DFT results

transition-state theory on ωB97M-V//PBE0-D3(BJ) run on gas-phase reaction HfCl3(NEtMe) → HfHCl3 + MeN=CHMe (remark: not checked against measurements; the saddle lies below the separated products) finished: log10 of the high-pressure rate constant in s⁻¹ (200 °C) = -6.3, log10 of the high-pressure rate constant in s⁻¹ (300 °C) = -2.9, log10 of the high-pressure rate constant in s⁻¹ (400 °C) = -0.5
transition-state theory on r2SCAN-D4//ωB97M-V run on gas-phase reaction Pb(OiPr)4 → Pb(OH)(OiPr)3 + propene (remark: not checked against measurements) finished: log10 of the high-pressure rate constant in s⁻¹ (200 °C) = -10.5, log10 of the high-pressure rate constant in s⁻¹ (300 °C) = -6.2, log10 of the high-pressure rate constant in s⁻¹ (400 °C) = -3.1
transition-state theory on PBE0-D3(BJ) run on gas-phase reaction GeH3(NiPr2) → GeH2 + HNiPr2 (remark: not checked against measurements) finished: log10 of the high-pressure rate constant in s⁻¹ (200 °C) = -9.3, log10 of the high-pressure rate constant in s⁻¹ (300 °C) = -5.4, log10 of the high-pressure rate constant in s⁻¹ (400 °C) = -2.6
transition-state theory on r2SCAN-D4//PBE0-D3(BJ) run on gas-phase reaction SiF3(NHiPr) → SiHF3 + HN=CMe2 (remark: not checked against measurements) finished: log10 of the high-pressure rate constant in s⁻¹ (200 °C) = -17.3, log10 of the high-pressure rate constant in s⁻¹ (300 °C) = -12.0, log10 of the high-pressure rate constant in s⁻¹ (400 °C) = -8.3
transition-state theory on r2SCAN-D4//PBE0-D3(BJ) run on the gas-phase reaction SiF3(NHtBu) → SiF3(NH2) + Me2C=CH2 (remark: not checked against measurements) finished: log10 of the high-pressure rate constant in s⁻¹ (200 °C) = -14.2, log10 of the high-pressure rate constant in s⁻¹ (300 °C) = -9.3, log10 of the high-pressure rate constant in s⁻¹ (400 °C) = -5.9
transition-state theory on ωB97M(2)//PBE0-D3(BJ) run on gas-phase reaction V(NHMe)4 → VH(NHMe)3 + HN=CH2 (remark: not checked against measurements; the saddle lies below the separated products) finished: log10 of the high-pressure rate constant in s⁻¹ (200 °C) = -6.7, log10 of the high-pressure rate constant in s⁻¹ (300 °C) = -3.2, log10 of the high-pressure rate constant in s⁻¹ (400 °C) = -0.7
transition-state theory on PBE0-D3(BJ) run on gas-phase reaction ZnCl(NHiPr) → ZnHCl + HN=CMe2 (remark: not checked against measurements) finished: log10 of the high-pressure rate constant in s⁻¹ (200 °C) = -5.0, log10 of the high-pressure rate constant in s⁻¹ (300 °C) = -1.8, log10 of the high-pressure rate constant in s⁻¹ (400 °C) = 0.4
transition-state theory on r2SCAN-D4//PBE0-D3(BJ) run on the gas-phase reaction BMe2(NEt2) → BHMe2 + EtN=CHMe (remark: not checked against measurements) finished: log10 of the high-pressure rate constant in s⁻¹ (200 °C) = -11.5, log10 of the high-pressure rate constant in s⁻¹ (300 °C) = -7.1, log10 of the high-pressure rate constant in s⁻¹ (400 °C) = -4.0
transition-state theory on ωB97M(2)//PBE0-D3(BJ) run on the gas-phase reaction GaMe2(OEt) → GaHMe2 + MeCHO (remark: not checked against measurements; the saddle lies below the separated products) finished: log10 of the high-pressure rate constant in s⁻¹ (200 °C) = -2.0, log10 of the high-pressure rate constant in s⁻¹ (300 °C) = 0.7, log10 of the high-pressure rate constant in s⁻¹ (400 °C) = 2.6
transition-state theory on ωB97M-V//PBE0-D3(BJ) run on gas-phase reaction La(NHMe)3 → LaH(NHMe)2 + HN=CH2 (remark: not checked against measurements; the saddle lies below the separated products) finished: log10 of the high-pressure rate constant in s⁻¹ (200 °C) = -3.5, log10 of the high-pressure rate constant in s⁻¹ (300 °C) = 0.4, log10 of the high-pressure rate constant in s⁻¹ (400 °C) = 3.1
transition-state theory on r2SCAN-D4//PBE0-D3(BJ) run on the gas-phase reaction Zn(OiPr)2 → ZnH(OiPr) + Me2CO (remark: not checked against measurements) finished: log10 of the high-pressure rate constant in s⁻¹ (200 °C) = -1.0, log10 of the high-pressure rate constant in s⁻¹ (300 °C) = 1.4, log10 of the high-pressure rate constant in s⁻¹ (400 °C) = 3.2
transition-state theory on ωB97M(2)//PBE0-D3(BJ) run on gas-phase reaction InCl2(OMe) → InHCl2 + HCHO (remark: not checked against measurements) finished: log10 of the high-pressure rate constant in s⁻¹ (200 °C) = -3.1, log10 of the high-pressure rate constant in s⁻¹ (300 °C) = -0.3, log10 of the high-pressure rate constant in s⁻¹ (400 °C) = 1.7
transition-state theory on ωB97M(2)//PBE0-D3(BJ) run on gas-phase reaction SnH3(nPr) → SnH4 + propene (remark: not checked against measurements) finished: log10 of the high-pressure rate constant in s⁻¹ (200 °C) = -24.1, log10 of the high-pressure rate constant in s⁻¹ (300 °C) = -17.5, log10 of the high-pressure rate constant in s⁻¹ (400 °C) = -12.9
transition-state theory on ωB97M-V//PBE0-D3(BJ) run on gas-phase reaction ZnMe(NMe2) → ZnHMe + MeN=CH2 (remark: not checked against measurements) finished: log10 of the high-pressure rate constant in s⁻¹ (200 °C) = -6.4, log10 of the high-pressure rate constant in s⁻¹ (300 °C) = -2.9, log10 of the high-pressure rate constant in s⁻¹ (400 °C) = -0.4
transition-state theory on PBE0-D3(BJ) run on gas-phase reaction BH2(tBu) → BH3 + Me2C=CH2 (remark: not checked against measurements; the saddle lies below the separated products) finished: log10 of the high-pressure rate constant in s⁻¹ (200 °C) = 3.8, log10 of the high-pressure rate constant in s⁻¹ (300 °C) = 6.2, log10 of the high-pressure rate constant in s⁻¹ (400 °C) = 7.7
transition-state theory on PBE0-D3(BJ)//ωB97M-V run on the gas-phase reaction GaH2(NEt2) → GaH2(NHEt) + C2H4 (remark: not checked against measurements) finished: log10 of the high-pressure rate constant in s⁻¹ (200 °C) = -18.6, log10 of the high-pressure rate constant in s⁻¹ (300 °C) = -12.9, log10 of the high-pressure rate constant in s⁻¹ (400 °C) = -8.9
transition-state theory on ωB97M-V//PBE0-D3(BJ) run on the gas-phase reaction SiMe2(NMe2)2 → SiHMe2(NMe2) + MeN=CH2 (remark: not checked against measurements) finished: log10 of the high-pressure rate constant in s⁻¹ (200 °C) = -23.6, log10 of the high-pressure rate constant in s⁻¹ (300 °C) = -17.2, log10 of the high-pressure rate constant in s⁻¹ (400 °C) = -12.7
transition-state theory on r2SCAN-D4//PBE0-D3(BJ) run on gas-phase reaction AlCl2(NHMe) → AlHCl2 + HN=CH2 (remark: not checked against measurements; the saddle lies below the separated products) finished: log10 of the high-pressure rate constant in s⁻¹ (200 °C) = -4.7, log10 of the high-pressure rate constant in s⁻¹ (300 °C) = -1.5, log10 of the high-pressure rate constant in s⁻¹ (400 °C) = 0.7
transition-state theory on ωB97M(2)//PBE0-D3(BJ) run on gas-phase reaction SiH2(NEt2)2 → Si(NEt2)2 + H2 (remark: not checked against measurements) finished: log10 of the high-pressure rate constant in s⁻¹ (200 °C) = -20.7, log10 of the high-pressure rate constant in s⁻¹ (300 °C) = -14.8, log10 of the high-pressure rate constant in s⁻¹ (400 °C) = -10.6
transition-state theory on CCSD(T)//PBE0-D3(BJ) run on gas-phase reaction BiH2(OiPr) → BiH2(OH) + propene (remark: not checked against measurements) finished: log10 of the high-pressure rate constant in s⁻¹ (200 °C) = -13.8, log10 of the high-pressure rate constant in s⁻¹ (300 °C) = -9.0, log10 of the high-pressure rate constant in s⁻¹ (400 °C) = -5.6
transition-state theory on ωB97M(2)//PBE0-D3(BJ) run on gas-phase reaction Nb(NtBu)(NEt2)3 → Nb(NtBu)H(NEt2)2 + EtN=CHMe (remark: not checked against measurements; the saddle lies below the separated products) finished: log10 of the high-pressure rate constant in s⁻¹ (200 °C) = -5.6, log10 of the high-pressure rate constant in s⁻¹ (300 °C) = -2.3, log10 of the high-pressure rate constant in s⁻¹ (400 °C) = 0.0
transition-state theory on PBE0-D3(BJ) run on gas-phase reaction ZnH(OtBu) → ZnH(OH) + Me2C=CH2 (remark: not checked against measurements) finished: log10 of the high-pressure rate constant in s⁻¹ (200 °C) = -13.2, log10 of the high-pressure rate constant in s⁻¹ (300 °C) = -8.4, log10 of the high-pressure rate constant in s⁻¹ (400 °C) = -5.0
transition-state theory on r2SCAN-D4//PBE0-D3(BJ) run on gas-phase reaction TaCl4(NiPr2) → TaHCl4 + iPrN=CMe2 (remark: not checked against measurements; the saddle lies below the separated products) finished: log10 of the high-pressure rate constant in s⁻¹ (200 °C) = -7.0, log10 of the high-pressure rate constant in s⁻¹ (300 °C) = -3.5, log10 of the high-pressure rate constant in s⁻¹ (400 °C) = -1.0
transition-state theory on CCSD(T)//PBE0-D3(BJ) run on gas-phase reaction InCl2(OEt) → InCl2(OH) + C2H4 (remark: not checked against measurements) finished: log10 of the high-pressure rate constant in s⁻¹ (200 °C) = -14.5, log10 of the high-pressure rate constant in s⁻¹ (300 °C) = -9.5, log10 of the high-pressure rate constant in s⁻¹ (400 °C) = -6.1